Q: What does r2SCAN give for Ga5Ru2La in #71?
A: The avg. Bader charge (La) is 1.53 e, the avg. Bader charge (Ru) is -0.97 e and the avg. Bader charge (Ga) is 0.08 e.

Task: estimate the r2SCAN+rVV10 result for YLaBa2Se4 in #10.
Answer: plasma frequency 3.85 eV, Fermi velocity v_F (rms) 6.48 ×10⁵ m/s, product of resistivity and mean free path 22.4 ×10⁻¹⁶ Ω m², minimum plasma energy ħω_p 3.76 eV, highest plasma frequency ω_p in any direction 4.00 eV and ρ × λ (best axis) 21.0 ×10⁻¹⁶ Ω m²

Task: estimate the r2SCAN result for Nb2PrRbO7 in #74 (remark: 4f levels left out).
Answer: linear pressure coefficient of E_g 15.8 meV/GPa, calculated change in band gap per unit volumetric strain -1.24 eV, calculated rate of change of the minimum vertical gap with the natural logarithm of volume -1.91 eV and bulk modulus (K) 78.4 GPa

Task: estimate the r2SCAN+rVV10 result for CdAg2SiTe3S in #8.
Answer: hole effective mass at 5 degrees from the crystallographic a direction 0.27 m_0, m_h* (∥ b) 1.0 m_0 and hole effective mass m_h* at 5° from the (001) normal 3.7 m_0

Q: What does HSE06 give for In2ZnTeS3 in #1?
A: The calculated minimum direct band gap is 2.02 eV, the calculated energy gap including spin-orbit interaction is 1.97 eV and the calculated lowest direct bandgap including spin-orbit interaction is 1.97 eV.

Q: What does r2SCAN give for Mn3ScSi2 in #191?
A: The ρλ along the worst axis is 54.4 ×10⁻¹⁶ Ω m².

Q: What does r2SCAN give for Pt2MgB in #180?
A: The formation enthalpy is -0.57 eV/atom.

Task: estimate the r2SCAN result for InZnMg2 in #123.
Answer: hyperbolic spectral bandwidth Δ(ħω) 0.00 eV and average interband ε₂ between 800 and 2500 nm 19

Q: What does r2SCAN give for Ga2Nd in #191?
A: The average Bader volume of Nd is 21.8 Å³ and the average Bader volume of Ga is 22.8 Å³.

Q: What does r2SCAN give for PuZnF6 in #225?
A: The effective mass of electrons is 8.20 m_0.

Q: What does r2SCAN give for CdBa2S3 in #62?
A: The r2SCAN gap without SOC is 2.61 eV.

Q: What does r2SCAN+U give for NiHfTeO6 in P-31c?
A: The energy above the convex hull is 129 meV per atom, the density ρ is 7.30 g/cc and the spin-orbit-corrected formation energy per atom is -1.975 eV/atom.

Task: estimate the r2SCAN result for ScTlS2 in #166.
Answer: density of states effective mass for electrons 1.7 m_0, N_c at 300 K 5.8e+19 cm⁻³, energy offset of the second conduction band from the first 0.29 eV, m_h* 0.36 m_0, m*_DOS,h 0.47 m_0 and effective density of states in the valence band at 300 K 8.1e+18 cm⁻³

Q: What does r2SCAN give for Fe6MnV5 in #65?
A: The PDOS(E_F) of vanadium 3d orbitals per eV per atom of V is 0.63, the PDOS(E_F) of manganese 3d orbitals per eV per atom of Mn is 0.44 and the PDOS(E_F) of iron 3d orbitals per eV per atom of Fe is 0.59.

Task: estimate the r2SCAN + spin-orbit coupling result for FrAlS2O8 in #147.
Answer: spin-orbit-induced spin splitting in the valence band 0.00 meV, valence-band spin-splitting coefficient α 0.00 eV Å, magnitude of the conduction-band spin splitting 0.00 meV and spin-splitting coefficient α for conduction electrons 0.00 eV Å

Task: estimate the r2SCAN shifted to the HSE06 gap result for Cu3OF5 in Pc.
Answer: refractive index at 589 nm for light polarized at 53° to a 3.09, principal index of refraction at λ = 589 nm with vibration direction 32° from c 3.24 and refractive index along the b axis at 589 nm 3.39

Q: What does r2SCAN+rVV10 give for Ag3SnCl8 in C222?
A: The average Bader volume of Ag is 18.1 Å³, the average Bader volume of Sn is 12.5 Å³ and the average Bader volume of Cl is 28.3 Å³.

Task: estimate the r2SCAN + spin-orbit coupling result for SnLa2S5 in #55.
Answer: spin-orbit-induced spin splitting in the valence band 0.00 meV, valence-band spin-splitting coefficient α 0.00 eV Å, magnitude of the conduction-band spin splitting 0.00 meV and spin-splitting coefficient α for conduction electrons 0.00 eV Å

Task: estimate the r2SCAN result for ordered SrSn0.5Ge0.5 in #38.
Answer: density of electronic states at ε_F 0.32 per eV per atom

Q: What does r2SCAN give for Al4Rh in #15?
A: The plasma frequency is 2.62 eV, the Fermi velocity v_F (rms) is 4.25 ×10⁵ m/s, the product of resistivity and mean free path is 33.4 ×10⁻¹⁶ Ω m², the minimum plasma energy ħω_p is 2.48 eV, the highest plasma frequency ω_p in any direction is 2.86 eV and the ρ × λ (best axis) is 29.3 ×10⁻¹⁶ Ω m².

Task: estimate the r2SCAN result for CuRh2Y2 in #71.
Answer: average interband ε₂ between 800 and 2500 nm 29

Q: What does r2SCAN give for CsHgPdF5 in Imma?
A: The m_e* along b is 1.4 m_0, the electron effective mass along the a axis is 1.6 m_0 and the c-axis electron effective mass is 2.0 m_0.

Task: estimate the r2SCAN result for Ca(HSeO3)2·H2O in #2.
Answer: average Bader volume of Ca 11.7 Å³, average Bader volume of H 1.6 Å³, average Bader volume of Se 16.8 Å³ and average Bader volume of O 16.0 Å³

Task: estimate the r2SCAN result for Ba2SrWO6 in P21/c.
Answer: B/G 2.97, longitudinal acoustic velocity 4.93 km s⁻¹, transverse wave speed c_T 2.38 km s⁻¹, average sound velocity 2.67 km s⁻¹, Debye temperature θ_D 317 K and minimum lattice thermal conductivity κ_min 0.85 W/m-K